Q: What does rev-vdW-DF2 give for a sheet of Ge2Sb2S5 in P-3m1 (2 layers)?
A: The electron affinity (EA) is 5.10 eV.

Q: What does GGA-PBE give for a nanosheet of Ga2TeSe (remark: doubtful)?
A: The electron affinity (EA) is 3.96 eV.

Q: What does rSCAN give for a nanosheet of WMoS4?
A: The electron affinity (EA) is 5.90 eV.

Q: What does PBE+D3(BJ) give for a nanosheet of Sb2Se3 in Pnma (4 layers)?
A: The electron affinity (EA) is 4.20 eV.
In the lab, Sb2Se3 (Pnma) shows an electron affinity of 4.15 eV.

Q: What does HSE06@PBE give for the (10-10) surface of wurtzite GaAs in P63mc (6.9 Å film)?
A: The electron affinity (EA) is 3.57 eV.
In experiments on GaAs (F-43m), the electron affinity is 4.07 eV (p-type).

Q: What does rev-vdW-DF2 give for a nanosheet of Ge2Bi3SbTe8 in Pm (1 layer)?
A: The electron affinity (EA) is 4.37 eV.

Task: estimate the GGA-PBEsol result for the (101) surface of RbInTe2 in I4/mcm (8.5 Å film).
Answer: electron affinity (EA) 3.27 eV

Task: estimate the LDA result for the (110) surface of HfSiO4 in I41/amd (9.3 Å film).
Answer: electron affinity (EA) 3.58 eV

Task: estimate the GGA-PBEsol result for the (11-20) surface of MgZnSe2 in P3m1 (4.1 Å film).
Answer: electron affinity (EA) 3.34 eV

Q: What does LDA give for the (110) surface of zinc-blende SnC in F-43m (3.6 Å film, hydrogen-capped)?
A: The electron affinity (EA) is 2.27 eV.

Q: What does GGA-PBE give for the (11-20) surface of wurtzite SiGe (9.9 Å film, hydrogen-capped)?
A: The electron affinity (EA) is 3.27 eV.

Task: estimate the GGA-PBE result for the (001) surface of orthorhombic Bi2Se3 in Pnma (22.9 Å film).
Answer: electron affinity (EA) 4.39 eV

Task: estimate the GGA-PBEsol result for a (10-11) film of BaCd2Sb2 (about 7 Å thick (on the ordered crystal's own axes), with Sr for the outermost Ba).
Answer: electron affinity (EA) 3.53 eV

Task: estimate the PBE+D3 result for the (001) surface of MgO in Fm-3m (12.6 Å film).
Answer: electron affinity (EA) 1.02 eV
As measured, MgO (Fm-3m) has an electron affinity of 1 eV.

Q: What does GGA-PBEsol give for the (100) surface of Cd3SSe2 in I-4m2 (6.5 Å film)?
A: The electron affinity (EA) is 4.21 eV.

Q: What does GGA-PBEsol give for the (100) surface of SrCu2O3 in Pmmn (7.9 Å film)?
A: The electron affinity (EA) is 4.31 eV.

Q: What does MS2 give for the (010) surface of Ga2AlAs3 in Imm2 (12.1 Å film)?
A: The electron affinity (EA) is 4.23 eV.

Q: What does GGA-PBE give for the (001) surface of Hg3O2Cl2 in P21/c (6.4 Å film) (remark: doubtful: the cells may differ in a second way, such as a distortion that only some of them made, so their differences needn't come from the stated change)?
A: The electron affinity (EA) is 4.46 eV.

Q: What does GGA-PBEsol give for the (110) surface of ZrNF in F-43m (5.5 Å film)?
A: The electron affinity (EA) is 2.39 eV.

Q: What does LDA give for a sheet of SnGeSb4Te8 in P2/m (1 layer)?
A: The electron affinity (EA) is 4.49 eV.

Task: estimate the GGA-PBE result for a nanosheet of HfSeS in P3m1 (3 layers) (remark: doubtful).
Answer: electron affinity (EA) 4.98 eV

Task: estimate the PBE+D3(BJ) result for a nanosheet of PtS2 in P-3m1 (5 layers).
Answer: electron affinity (EA) 4.97 eV

Q: What does WC give for a film with its surfaces parallel to the (010) planes of PbCO3 (about 8 Å thick)?
A: The electron affinity (EA) is 3.26 eV.

Q: What does GGA-PBE give for a neutral S vacancy defect in a sheet of WS2 (36-atom cell)?
A: The electron affinity (EA) is 4.37 eV.